[r2SCAN on r2SCAN+rVV10 geometries] clean Ir(111), surface Ir atom (bonded to 9 Ir, and to N of the adsorbate; 0.2 Å above the adsorbate-free surface's top heavy atom) beside intact adsorbed SiMe3(NMe2), at a coverage of 0.98/nm²: Bader charge of Ir (ground state) = 0.08 e, Bader charge of Ir (with the core hole, counting its charge) = -0.07 e